DFT results

PBEsol + Boltzmann transport run on L12 Al3Lu(111) with 8.3 O atoms per nm², deposited at random and annealed, 2-sample average, 120 Å² lateral cell (remark: the same calculation in r2SCAN missed its lab check on pure metals) finished: surface diffuseness 1 − p (0 = fully specular) = 0.808, surface-scattering contribution to the resistivity–thickness product per surface, thick-film limit = 17.12 μΩ cm nm
PBEsol + Boltzmann transport run on thin melt-quenched SiC liner on CsCl-type RuAl(110), film areal density 44×10¹⁴ cm⁻², averaged over 2 structural models, A = 101 Å² (remark: the same calculation in r2SCAN missed its lab check on pure metals; a learned potential made the layer) finished: surface diffuseness 1 − p (0 = fully specular) = 0.499, dρ/d(1/t) per surface in the thick-film limit, averaged over transport directions = 5.42 μΩ cm nm, excess resistivity × film thickness per surface, thick-film limit, for current flow along [001] = 2.10 μΩ cm nm, excess resistivity × film thickness per surface, thick-film limit, for current flow along [1-10] = 8.76 μΩ cm nm
LAK + Boltzmann transport run on fcc-Cu(100) + 1 O adatom/cell, surface cell area 102 Å² (remark: the same calculation in r2SCAN missed its lab check) finished: surface diffuseness 1 − p (0 = fully specular) = 0.379, surface-scattering contribution to the resistivity–thickness product per surface, thick-film limit = 4.33 μΩ cm nm, σ_diff per defect = 38.1 Å², defect-induced increase in the resistivity-thickness product, scaled to a defect density of 1 nm⁻² = 4.34 μΩ cm nm
LAK + Boltzmann transport run on hcp Ru(10-10) with a C coverage of 7.6 atoms/nm², randomly deposited and annealed, mean of 2 samples, cut with its top layer 0.78 Å above the next, 92 Å² surface cell (remark: the same calculation in r2SCAN missed its lab check) finished: surface diffuseness 1 − p (0 = fully specular) = 0.775, dρ/d(1/t) per surface in the thick-film limit, averaged over transport directions = 5.24 μΩ cm nm, excess resistivity × film thickness per surface, thick-film limit, for current flow along [1-210] = 6.90 μΩ cm nm, excess resistivity × film thickness per surface, thick-film limit, for current flow along [0001] = 3.59 μΩ cm nm
PBEsol + Boltzmann transport run on bcc W(100) with an ordered adlayer of one O atom per primitive surface cell, primitive surface cell (remark: the same calculation in r2SCAN missed its lab check; the bare face reconstructs in a wider cell; the layer's order was imposed; the layer has no moiré or disorder to scatter from) finished: surface diffuseness 1 − p (0 = fully specular) = 0.324, surface-scattering contribution to the resistivity–thickness product per surface, thick-film limit = 5.61 μΩ cm nm
PBEsol + Boltzmann transport run on fcc Ir(111) with an ordered (1×1) O monolayer, 1×1 surface unit cell (remark: the same calculation in r2SCAN missed its lab check; the layer's order was imposed; the layer has no moiré or disorder to scatter from) finished: surface diffuseness 1 − p (0 = fully specular) = 0.516, surface-scattering contribution to the resistivity–thickness product per surface, thick-film limit = 3.03 μΩ cm nm
PBEsol + Boltzmann transport run on bcc Mo(211) surface with randomly deposited H at a coverage of 8.2 atoms/nm² after annealing, 2-sample average, 146 Å² lateral cell (remark: the same calculation in r2SCAN missed its lab check) finished: surface diffuseness 1 − p (0 = fully specular) = 0.641, dρ/d(1/t) per surface in the thick-film limit, averaged over transport directions = 7.15 μΩ cm nm, excess resistivity × film thickness per surface, thick-film limit, for current flow along [1-1-1] = 5.98 μΩ cm nm, excess resistivity × film thickness per surface, thick-film limit, for current flow along [01-1] = 8.31 μΩ cm nm
r²SCAN + Boltzmann transport run on Si-terminated C54 TiSi2(010) with a flat, clean surface, cut with its top layer 0.72 Å above the next (Ti) layer, primitive surface cell, with a the shortest axis and c the longest (remark: this method missed its lab check on pure metals; the bare face reconstructs in a wider cell) finished: surface diffuseness 1 − p (0 = fully specular) = 0.258, dρ/d(1/t) per surface in the thick-film limit, averaged over transport directions = 4.99 μΩ cm nm, excess resistivity × film thickness per surface, thick-film limit, for current flow along [100] = 1.72 μΩ cm nm, excess resistivity × film thickness per surface, thick-film limit, for current flow along [001] = 8.28 μΩ cm nm, fraction of drift momentum lost in electron scattering, 1 - p, before relaxation (0 if specular) = 0.181, (ρ − ρ_bulk)·d per surface of a thick film in the fully diffuse limit = 19.35 μΩ cm nm
PBEsol + Boltzmann transport run on bare, step-free CsCl-type RuAl(100) surface with Al as the terminating layer, 1×1 surface unit cell (remark: the same calculation in r2SCAN missed its lab check on pure metals) finished: surface diffuseness 1 − p (0 = fully specular) = 0.014, surface-scattering contribution to the resistivity–thickness product per surface, thick-film limit = 0.12 μΩ cm nm, fraction of drift momentum lost in electron scattering, 1 - p, before relaxation (0 if specular) = 0.053, (ρ − ρ_bulk)·d per surface of a thick film in the fully diffuse limit = 8.45 μΩ cm nm
LAK + Boltzmann transport run on fcc-Rh(110) + 1 N adatom/cell, surface cell area 123 Å² (remark: the same calculation in r2SCAN missed its lab check) finished: surface diffuseness 1 − p (0 = fully specular) = 0.608, dρ/d(1/t) per surface in the thick-film limit, averaged over transport directions = 3.61 μΩ cm nm, excess resistivity × film thickness per surface, thick-film limit, for current flow along [1-10] = 3.04 μΩ cm nm, excess resistivity × film thickness per surface, thick-film limit, for current flow along [001] = 4.18 μΩ cm nm, σ_diff per defect = 10.4 Å², defect-induced increase in the resistivity-thickness product, scaled to a defect density of 1 nm⁻² = 0.62 μΩ cm nm
LAK + Boltzmann transport run on Ta adsorbed on the Al-terminated (110) surface of θ-CuAl2 (one atom per cell), cut with its top layer 1.35 Å above the next (Al) layer, termination variant 1, 163 Å² surface cell (remark: the same calculation in r2SCAN missed its lab check on pure metals) finished: surface diffuseness 1 − p (0 = fully specular) = 0.622, dρ/d(1/t) per surface in the thick-film limit, averaged over transport directions = 8.36 μΩ cm nm, excess resistivity × film thickness per surface, thick-film limit, for current flow along [001] = 7.24 μΩ cm nm, excess resistivity × film thickness per surface, thick-film limit, for current flow along [1-10] = 9.48 μΩ cm nm, σ_diff per defect = 37.6 Å², defect-induced increase in the resistivity-thickness product, scaled to a defect density of 1 nm⁻² = 5.06 μΩ cm nm
PBEsol + Boltzmann transport run on CsCl-type NiAl(110) with one adsorbed C atom per cell, 93 Å² surface cell (remark: the same calculation in r2SCAN missed its lab check on pure metals) finished: surface diffuseness 1 − p (0 = fully specular) = 0.612, dρ/d(1/t) per surface in the thick-film limit, averaged over transport directions = 8.43 μΩ cm nm, excess resistivity × film thickness per surface, thick-film limit, for current flow along [001] = 4.56 μΩ cm nm, excess resistivity × film thickness per surface, thick-film limit, for current flow along [1-10] = 12.35 μΩ cm nm, σ_diff per defect = 39.0 Å², defect-induced increase in the resistivity-thickness product, scaled to a defect density of 1 nm⁻² = 5.37 μΩ cm nm
PBEsol + Boltzmann transport run on fluorite CoSi2(110) with one adsorbed C atom per cell, 120 Å² surface cell (remark: the same calculation in r2SCAN missed its lab check on pure metals; the bare face reconstructs in this cell) finished: surface diffuseness 1 − p (0 = fully specular) = 0.752, dρ/d(1/t) per surface in the thick-film limit, averaged over transport directions = 12.75 μΩ cm nm, excess resistivity × film thickness per surface, thick-film limit, for current flow along [1-10] = 12.92 μΩ cm nm, excess resistivity × film thickness per surface, thick-film limit, for current flow along [001] = 12.59 μΩ cm nm, σ_diff per defect = 53.8 Å², defect-induced increase in the resistivity-thickness product, scaled to a defect density of 1 nm⁻² = 9.13 μΩ cm nm
PBEsol + Boltzmann transport run on Si-terminated NiSi2(111) (CaF2 structure) after random N deposition to an areal density of 7.3 atoms/nm² and a post-deposition anneal, avg. of 2 samples in a 151 Å² surface cell, top layer to next (Ni) layer 0.78 Å as cut (remark: the same calculation in r2SCAN missed its lab check on pure metals) finished: surface diffuseness 1 − p (0 = fully specular) = 0.743, surface-scattering contribution to the resistivity–thickness product per surface, thick-film limit = 21.04 μΩ cm nm
r²SCAN + Boltzmann transport run on MnP-type NiSi(010) + 7.9 C/nm² (random deposition, annealed), 2-sample average, 114 Å² lateral cell (remark: this method missed its lab check on pure metals) finished: surface diffuseness 1 − p (0 = fully specular) = 0.728, dρ/d(1/t) per surface in the thick-film limit, averaged over transport directions = 15.78 μΩ cm nm, excess resistivity × film thickness per surface, thick-film limit, for current flow along [100] = 12.13 μΩ cm nm, excess resistivity × film thickness per surface, thick-film limit, for current flow along [001] = 19.43 μΩ cm nm
PBEsol + Boltzmann transport run on fcc Rh(100) coated with a thin Ru film made by melt-and-quench, film areal density 28×10¹⁴ cm⁻², averaged over 2 structural models, A = 116 Å² (remark: the same calculation in r2SCAN missed its lab check; a learned potential made the layer; so thin a layer can crystallize, which makes the result depend on the cell) finished: surface diffuseness 1 − p (0 = fully specular) = 0.456, surface-scattering contribution to the resistivity–thickness product per surface, thick-film limit = 3.06 μΩ cm nm